{"formula": "perovskite KMgF3", "sg": "Pm-3m", "case": "+1.6% biaxial strain in the (001) plane", "xc": "r2SCAN+rVV10", "energy relative to the unstrained cell [meV/atom]": 2.716, "mean in-plane stress, positive in tension [GPa]": 2.673}